DFT results

According to SevenNet-0 (machine-learned potential), a neutral Ti-on-Al antisite in TiRu3Al2 (P4/mmm) (24-atom cell, from the pure elements) has a defect formation enthalpy ΔH_f of -0.57 eV.